rhombohedral Y6H8Se5 (space group R3m) | r²SCAN+rVV10 | calculated VBM–CBM gap 0.0 eV
orthorhombic Os6Mg15Sb2H36 (space group Imm2), start: r²SCAN | GW (G0W0 from r²SCAN) | calculated VBM–CBM gap 3.4 eV
tetragonal calcium diamide (Ca(NH2)2) (space group I41/amd) | an optimally tuned hybrid | calculated VBM–CBM gap 5.9 eV
rhombohedral InPtSi (space group R-3m) | DFT-r2SCAN | calculated VBM–CBM gap 0.0 eV